- orthorhombic C₂HCl₅ (space group Pnma, orthorhombic): r²SCAN+D3(BJ) maximum distance from Cl to its first-shell neighbors 1.777 Å
- monoclinic BClBrI (space group P2₁/m, monoclinic), (010) biaxial strain, ε = -0.5%: HSE06+D3 maximum distance from Cl to its first-shell neighbors 1.728 Å
- triclinic C₁₈H₄Cl₄N₄S₄ (space group P1̄, triclinic), under 1 GPa: HSE06+D3 maximum distance from Cl to its first-shell neighbors 1.705 Å, ΔV/V0 -7.102 %
- orthorhombic chromium thiochloride (CrSCl) (space group Pmmn, orthorhombic), (001) biaxial strain, ε = -0.5%: rev-vdW-DF2 maximum distance from Cl to its first-shell neighbors 2.358 Å, out-of-plane strain normal to (001) 0.542 %
- triclinic C₈H₁₂Cl₄N₄O₂V₂ (space group P1̄, triclinic), under 1 GPa: r²SCAN+D3(BJ) maximum distance from Cl to its first-shell neighbors 2.398 Å, ΔV/V0 -7.598 %
- triclinic C₂Cl₁₆Si₆ (space group P1̄, triclinic), under 4.5 GPa: r²SCAN+D3(BJ) maximum distance from Cl to its first-shell neighbors 2.020 Å, ΔV/V0 -16.90 %
- triclinic Sn₂LiCl₅ (space group P1, triclinic), (001) biaxial strain, ε = +1%: GGA-PBEsol maximum distance from Cl to its first-shell neighbors 3.095 Å, out-of-plane strain normal to (001) -0.398 %
- C18H10Cl2 (space group P-1), at 3 GPa: HSE06+D3 maximum distance from Cl to its first-shell neighbors 1.709 Å, ΔV/V0 -14.71 %
- triclinic C₆H₁₆Al₂Cl₄N₂ (space group P1̄, triclinic), under 1.5 GPa: r²SCAN+D3(BJ) maximum distance from Cl to its first-shell neighbors 2.109 Å, ΔV/V0 -9.053 %
- orthorhombic C₁₄H₈ClNO₂ (space group P2₁2₁2₁, orthorhombic), under 4.5 GPa: r²SCAN+D3(BJ) maximum distance from Cl to its first-shell neighbors 1.722 Å, ΔV/V0 -17.38 %
- monoclinic Ca₄H₆BrCl (space group C2/m, monoclinic), ε_[010] = -3%, uniaxial: HSE maximum distance from Cl to its first-shell neighbors 3.342 Å, average Poisson strain 0.918 %
- triclinic C₁₂H₁₂Br₂Cl₂AuN₂ (space group P1̄, triclinic), ε_[100] = +1.2%, uniaxial: r²SCAN+D3(BJ) maximum distance from Cl to its first-shell neighbors 1.720 Å
- triclinic C₁₈H₁₀Cl₂O₂Se₂ (space group P1̄, triclinic), under 1 GPa: r²SCAN+D3(BJ) maximum distance from Cl to its first-shell neighbors 1.736 Å, ΔV/V0 -6.008 %
- monoclinic HgPb₂S₂Cl₂ (space group C2/m, monoclinic), (001) biaxial strain, ε = +3%: HSE maximum distance from Cl to its first-shell neighbors 3.911 Å, out-of-plane strain normal to (001) 1.081 %
- monoclinic C₆Cl₂N₂S₄ (space group P2₁/c, monoclinic), under 4 GPa: r²SCAN+D3(BJ) maximum distance from Cl to its first-shell neighbors 1.702 Å, ΔV/V0 -15.01 %
- C7H7ClO4 (space group P-1), +3% biaxial strain in the (010) plane: HSE06+D3 maximum distance from Cl to its first-shell neighbors 1.721 Å